{"compound": "ZrS2", "space_group": "Fd-3m", "method": "DFT-PBEsol", "calculated bandgap [eV]": 0.3, "measured": "ZrS2 (P-3m1): band gap = 1.82 eV"}
{"compound": "monoclinic NaTlSe₂S", "space_group": "Cm", "method": "DFT (LDA)", "directionally averaged hole effective mass (harmonic mean) [m₀]": 0.226}
{"compound": "tetragonal AgGaGe₅", "space_group": "P4/mmm", "method": "DFT (LDA)", "average DOS within approximately ±0.2 eV of the Fermi level [states/eV per atom]": 0.391}
{"compound": "orthorhombic V₃CN₂", "space_group": "Immm", "method": "DFT-PBEsol", "lowest zone-centre optic mode frequency (negative when imaginary) [cm⁻¹]": 113.5}